crystal  system  functional  remark  result
clean Si0.5Ge0.5(001)-2×1, strained to the lattice of Si (−2.0%)  reaction Si2H6(g) → Si2H5* + H* (dissociative adsorption) at the two atoms of one dimer (bare Ge and bare Ge), 2.36 nm² cell  transition-state theory on r2SCAN+rVV10  this method missed its lab check on barriers; one random arrangement of the alloy  log10 of the rate constant in s⁻¹ from the adsorbed state at 800 °C 9.5; log10 of the rate constant in s⁻¹ from the adsorbed state at 1000 °C 9.8
H/Si(111)  reaction SiCl2(g) + H* → SiHCl2* (insertion in a surface bond) at a surface Si atom, 1.15 nm² cell  transition-state theory on r2SCAN+rVV10  not checked against measurements  log10 of the rate constant in s⁻¹ from the adsorbed state at 800 °C 10.3; log10 of the rate constant in s⁻¹ from the adsorbed state at 1000 °C 10.6
SiO2(0001) (α-quartz) with a surface hydroxyl density of 9.7 nm⁻² in the form of geminal silanols  etch step (*O)2Si(OH)2 + HF(g) + H2O(g) → (*O)2SiF(OH) + H2O(g) + H2O(g) (HF replacing OH, with H2O as the proton's relay), 1.44 nm² cell  transition-state theory on ωB97M-V//r2SCAN+rVV10  r2SCAN+rVV10 missed its lab check on barriers; the products lie above the transition state  log10 of the rate constant (s⁻¹) from the adsorbed state at 25 °C -2.0; log10 of the rate constant (s⁻¹) from the adsorbed state at 250 °C 3.5; log10 of the rate constant (s⁻¹) from the adsorbed state at 600 °C 6.3
a-InGaZnO4 surface, OH coverage 6.9 nm⁻²  reaction O-H* + O-MoO2Cl* → (O)2MoO2* + HCl (later ligand exchange; following O-H* + MoO2Cl2 → O-MoO2Cl* + HCl; the grafted Mo is bonded to one O and one OH of the surface), 1.16 nm² cell  transition-state theory on ωB97M-V//r2SCAN+rVV10  r2SCAN+rVV10 missed its lab check on barriers; one patch of a glass that a learned potential made; the products lie above the transition state  decadic logarithm of the kinetic constant for passing over the barrier, k in s⁻¹, at 100 °C 3.2; decadic logarithm of the kinetic constant for passing over the barrier, k in s⁻¹, at 200 °C 5.1; decadic logarithm of the kinetic constant for passing over the barrier, k in s⁻¹, at 300 °C 6.4; decadic logarithm of the kinetic constant for passing over the barrier, k in s⁻¹, at 400 °C 7.3
(0001)-oriented β-Si3N4 capped with F and NH at respective areal densities of 6.0 and 6.0 per nm²  etch step (*N)2(*NH)SiF + HF(g) + H2O(g) → (*N)2SiF2···*NH2 + H2O(g) (HF adding across the Si-N back bond (to *NH), with H2O as the proton's relay), 1.50 nm² cell  transition-state theory on HSE06-D3(BJ)//r2SCAN+rVV10  r2SCAN+rVV10 missed its lab check on barriers  log10 of the rate constant in s⁻¹ for reaction from the adsorbed state at 25 °C -14.2; log10 of the rate constant in s⁻¹ for reaction from the adsorbed state at 250 °C -4.0; log10 of the rate constant in s⁻¹ for reaction from the adsorbed state at 600 °C 1.4
Nb(110) with 3.3 Cl per nm² on its terrace  etch step *NbO + *Cl → NbOCl(g) (the Nb is an adatom, and takes Cl from the terrace), 1.23 nm² cell  transition-state theory on rev-vdW-DF2//r2SCAN+rVV10  not checked against measurements; its electronic state is in doubt; the products lie above the transition state  decimal logarithm of the rate constant for surmounting the barrier (s⁻¹) at T = 25 °C 4.8; decimal logarithm of the rate constant for surmounting the barrier (s⁻¹) at T = 250 °C 8.3; decimal logarithm of the rate constant for surmounting the barrier (s⁻¹) at T = 600 °C 10.1
amorphous HfO2 with 6.7 F/nm²  ligand transfer F* + AlCl(CH3)2 → Cl* + AlF(CH3)2, which hands Cl to a top Hf atom (originally bonded to 5 F and 1 O), 1.19 nm² cell  transition-state theory on HSE06-D3(BJ)//r2SCAN+rVV10  r2SCAN+rVV10 missed its lab check on barriers; a higher saddle may lie on the way; a lower path may exist; one patch of a glass that a learned potential made; the barrier may be largely the molecule's release from another site; the products lie above the transition state; the surface is metastable, as it has a lower form  log10 of the rate constant (s⁻¹) from the adsorbed state at 150 °C 1.5; log10 of the rate constant (s⁻¹) from the adsorbed state at 250 °C 3.6; log10 of the rate constant (s⁻¹) from the adsorbed state at 350 °C 5.0
dimerized Ge(100)-(2×1), θ(H) = 1 ML, one H on every dimer atom  reaction Ge-H* + InMe3 → Ge-InMe2* + CH4 (ligand exchange on a hydrogen-ended surface), 1.28 nm² cell  transition-state theory on r2SCAN+rVV10  not checked against measurements  log10 of the rate constant in s⁻¹ from the adsorbed state at 300 °C 5.3; log10 of the rate constant in s⁻¹ from the adsorbed state at 400 °C 6.4
otherwise bare β2(2×4)-reconstructed GaAs(001) surface  reaction H* + H* → H2(g) (recombinative desorption) at a threefold atom at the trench's edge and the dimer atom that it bears (Ga-H and As-H), 2.55 nm² cell  transition-state theory on HSE06-D3(BJ)//r2SCAN+rVV10  r2SCAN+rVV10 missed its lab check on barriers; a higher saddle may lie on the way  decadic logarithm of the kinetic constant for passing over the barrier, k in s⁻¹, at 400 °C 1.4; decadic logarithm of the kinetic constant for passing over the barrier, k in s⁻¹, at 550 °C 3.6; decadic logarithm of the kinetic constant for passing over the barrier, k in s⁻¹, at 700 °C 5.1
adsorbate-free Ir(111)  reaction TaCl5 → TaCl4* + Cl* (dissociative adsorption), 1.02 nm² cell  transition-state theory on rev-vdW-DF2//r2SCAN+rVV10  r2SCAN+rVV10 missed its lab check on barriers  log10 of the rate constant in s⁻¹ from the adsorbed state at 100 °C 9.6; log10 of the rate constant in s⁻¹ from the adsorbed state at 200 °C 10.3; log10 of the rate constant in s⁻¹ from the adsorbed state at 300 °C 10.8; log10 of the rate constant in s⁻¹ from the adsorbed state at 400 °C 11.1
adsorbate-free Rh(111)  reaction Cu(acac)2 → Cu(acac)* + acac* (dissociative adsorption), 0.99 nm² cell  transition-state theory on r2SCAN+rVV10  this method missed its lab check on barriers; a higher saddle may lie on the way; crowded by its periodic images; r2SCAN+rVV10's magnetism here may be an artefact; the saddle covers only a later part of the step  log10 k_IS→TS (k in s⁻¹, IS = start of the path) at 100 °C 5.2; log10 k_IS→TS (k in s⁻¹, IS = start of the path) at 200 °C 6.8; log10 k_IS→TS (k in s⁻¹, IS = start of the path) at 300 °C 7.9; log10 k_IS→TS (k in s⁻¹, IS = start of the path) at 400 °C 8.6
hydroxylated anatase TiO2 (001) surface, 4.7 terminal OH nm⁻²  etch step *Ti + *OH + HF(g) + HF(g) → *Ti-F + HF(g) + H2O(g) (HF turning OH into H2O, with a second HF as the proton's relay), 1.28 nm² cell  transition-state theory on RPBE//r2SCAN+rVV10  not checked against measurements; the products lie above the transition state  log10 of the rate constant (s⁻¹) from the adsorbed state at 25 °C -0.9; log10 of the rate constant (s⁻¹) from the adsorbed state at 250 °C 4.4; log10 of the rate constant (s⁻¹) from the adsorbed state at 600 °C 7.3